DFT-r2SCAN predicts that the (001) surface of Mo3Pt2N in P4132 (5.1 Å film) has a mean nearest-neighbour (NN) spacing of 2.207 Å, a film thickness t from the outermost nuclear positions of 4.046 Å and a shortest interatomic distance of 1.924 Å.
DFT-r2SCAN predicts that Ti incorporated on the Mg sublattice (site 2 of 2) in β-MgMoO₄ (1 of 4 replaced) has a total spin moment ms of the cell of 1.999 μ_B, a highest spin magnetic moment among all atomic sites of 0.776 μ_B and a median of the energy distribution of optical transitions of 1.007 eV.
DFT-PBEsol gives Fe₆GaSi in P4/mmm a total magnetic moment per atom of 1.35 μ_B/atom.
DFT-PBEsol gives the neutral Hf vacancy (site 1 of 2) in Hf₃Si in I4/mmm (in the hafnium-rich limit, using a cell of 36 atoms) a ΔEf of 1.59 eV.